Crystal & Symmetry & System & Functional & Remark & Result \\
\hline
Hf3Zr2TiGe3 & #38 & - & MACE-MPA-0 (machine-learned potential) & - & v_t (polycrystal) 2.616 km/s; elastic Debye temperature θ_D 326.2 K \\
Ge2ZrF8 & #12 & O_F (site 3 of 3), 1 of 32 replaced & LC-ωPBE & doubtful & calculated maximum gap around the Fermi energy 8.127 eV \\
Sr3Cu2Ge3(001) slab & #63 & 7.9 Å thin film & AM05 & doubtful: it includes the strain energy of another functional's geometry & surface energy 1.05 J m⁻² \\
ordered Ga0.2Al0.8Sb & #119 & - & DFT-PBEsol & - & harmonic average of the effective mass of holes over crystal directions 0.144 mₑ; G_Hill 29.28 GPa; VRH-averaged elastic modulus E 74.28 GPa; elastic constant C11 97.90 GPa; elastic constant C12 22.76 GPa \\
ordered Ba0.25Sr0.75CaSn & #6 & - & DFT-HSE06 & - & mixing energy relative to BaCaSn and SrCaSn in the Pnma structure 2.761 meV/atom \\
ordered Ga0.5Al0.5As0.625Sb0.375 & #156 & Sn_Ga (site 2 of 4), 1 of 12 replaced & PET-OMat-S (machine-learned potential) & - & substitution energy E_sub 0.73 eV \\
Ir3CuAl4 & #123 & - & DFT-r2SCAN & - & near-Fermi-level density of states (DOS, window half-width ≈ 0.4 eV) 0.188 states/eV per atom \\
Y2Ru3PtSi4 & #115 & neutral V_Ru (site 1 of 3), 30-site supercell & DFT-PBEsol & - & near-Fermi-level density of states (DOS, window half-width ≈ 0.4 eV) 0.470 states/eV per atom \\